Simulation summary

We ran r2SCAN+rVV10 on the 2D heterostructure SnS/MoTe2 and found that its binding energy is 19.63 meV/Å², its spacing is 3.565 Å and its interface dipole is 0.022 eV.
We ran r2SCAN+rVV10 with HSE06 band edges on a B2 LiTl(111) contact to cubic ZrO2(111) (remark: this method failed a lab check: a barrier's change between two metals on one substrate) and found that its electron barrier is 0.43 eV and its hole barrier is 4.56 eV.
When substitutional C on the Si site at the C49-TiSi2(010)/Si(001) interface (1.69×10¹⁴ per cm²) is calculated with r2SCAN meta-GGA (remark: another sort of site lies lower; a lone dopant may differ; an idealized interface; this method failed its lab check), the electron barrier is 0.41 eV and the hole barrier is 0.37 eV.
We ran dielectric-dependent PBE0 on amorphous Ga0.9Hf0.1O1.55 on GaN (remark: a learned potential made the glass) and found that its computed insulator gap is 4.872 eV.